DFT results

Crystal & Case & Functional & Remark & ⁷³Ge Fermi contact hyperfine interaction [MHz] & ⁷³Ge axial hyperfine parameter b (defined by A∥ = a + 2b) [MHz] \\
\hline
α-quartz GeO$_{2}$ & N$_{O}$-N$_{O}$ pair, charge -1, spin 1/2, about C1 symmetry, nucleus: Ge with 3 O at 1.74 to 1.77 Å and 1 N at 1.81 Å, 1.81 Å from the atom with the most spin & DD-PBE0 on HSE06 geometries & this charge is never the stable one; the isotropic part lacks core polarization & 23.6 & 0.63 \\
low quartz (SiO$_{2}$) & K$_{i}$-Ge$_{Si}$ pair, charge 0, spin 1/2, about C1 symmetry, nucleus: Ge with 4 O at 1.83 to 1.90 Å, part of the defect and with the most spin & r2SCAN on HSE06 geometries & this charge is never the stable one; the isotropic part lacks core polarization & -793 & -12.9 \\